Computed values

PBE0-D3(BJ) on r²SCAN+rVV10 geometries gives the reaction Ge-O + NH3 → Ge-NH2 + H-O of one molecule with one Ge-O bond in a-GeO2 (one bond selected for low ETS, r = 1.75 Å, CN(attacked Ge) = 4 O, CN(leaving O) = 2 Ge, θ(Ge–O–Ge) = 160°) (remark: the same calculation in r2SCAN+rVV10 missed its lab check on reaction energies; a learned potential made the glass; the product is barely a minimum) an energy change on reaction, starting from the free gas and the gas-free glass (negative when favoured) of -0.26 eV. r²SCAN+rVV10 predicts that a free-standing (110) film of 6 cation layers cut from rutile (P42/mnm) TiO2 (2×1 cell, bare, doped with 1 La for Ti and 1 interstitial H per 38 Å² cell, dopants in the middle layers) (remark: not checked against measurements) has a mean effective coordination number (ECoN) of La of 5.4, an average La–ligand distance in the first coordination shell of 2.312 Å, an average atoms-in-molecules (AIM) charge on lanthanum of 2.13 e, a shortest interatomic distance between La and H of 2.91 Å and an average change in host bond vectors far from the dopant sites of 0.05 Å. r2SCAN gives Si-substituted InSb (F-43m, 3.12% Si occupancy on the Sb site, 4.5×10²⁰ cm⁻³) (without spin-orbit coupling, r2SCAN+rVV10 cell size and shape kept as before doping, periodically spaced neutral dopants) (remark: not checked against measurements) an energy difference between the valence band edge and the Fermi level (Ev − EF) of 0.197 eV and an εc − εF of 0.305 eV. r²SCAN with half a core hole gives an O atom (neighbours Ga at 1.85 Å (which has 5 O), Ga at 1.89 Å (4 O), Ga at 1.90 Å (5 O); 2.39 Å from the defect) at an O vacancy (charge +2; the missing O was bonded to 4 Ga; nearest metals Ga at 2.0 Å, Ga at 2.1 Å, Ga at 2.5 Å, Ga at 2.7 Å and Ga at 3.1 Å) in amorphous Ga2O3 (broadening of 1 eV, energy axis shifted so the ZnO peak matches experiment) (remark: not checked against measurements; a learned potential made the glass) an O K-edge absorption intensity at the top of peak 1 of 3 (as a cross section) of 1.20 Mb, a cross section at the 2nd of 3 maxima in the O K-edge NEXAFS of 1.35 Mb and an O K-edge absorption cross section at the 3rd of 3 peaks of 0.55 Mb.